{"formula": "Rb3Pa2NpTe6", "sg": "C2/m", "xc": "r2SCAN+rVV10", "N(EF) with SOC [per eV per atom]": 0.40}